Computed values

| formula | symmetry | method | remark | ΔH_mix relative to TiO2 (P3221) and GeO2 (P3221) [meV/atom] |
|---|---|---|---|---|
| TiGe2O6 | C2, No. 5 | SCAN | doubtful: it includes the strain energy of another functional's geometry | -1.466 |